First-principles data

ZnTe in #166, sheet, 2-layer slab by mTASK -> VBM depth below vacuum 5.26 eV [experimental value: ZnTe (F-43m): ionisation energy 5.79 eV]
Sr2Ca2Bi2S in #139, (100) surface plane, 5.2 Å thick film by r2SCAN -> VBM depth below vacuum 3.51 eV
CdZn4SSe4 in #119, (100) surface plane, 6.0 Å thick film by r2SCAN -> VBM depth below vacuum 5.73 eV
GaAl4AsSb4 in R3m, (11-20) surface, 6.4 Å film by vdW-DF-cx -> VBM depth below vacuum 5.06 eV
CsHg2GaSe4, (001) film, roughly 9 angstroms thick, using the ordered phase's crystallographic axes by HSE06 -> VBM depth below vacuum 6.18 eV
In3Al2P3Sb2 in #8, (010) surface plane, 4.2 Å thick film by r2SCAN -> VBM depth below vacuum 5.55 eV
Ca2MgWN4 in Pmn21, (010) surface, 12.8 Å film by HISS -> VBM depth below vacuum 3.90 eV
CdCN2 in R-3m, (10-10) surface, 6.1 Å film by r²SCAN+D3(BJ) -> VBM depth below vacuum 5.40 eV